Computed values

Compound; System; Method; Remark; Segregation energy from a substitutional site in bulk CoSi2 (negative if bound) (most stable site) [eV]
Mg substituting for Si at the coincidence interface of Si-terminated CoSi2(111) with β-Si3N4(0001); one solute atom per 0.49 nm², matched at 4:1 surface cells, rotated by 0°, Si3N4 strained by -1.2% and -1.2%; DFT-r2SCAN; "not checked against measurements; an idealized interface, with no sites tried inside the Si3N4; depends on the coverage, as the cell is narrow"; -0.60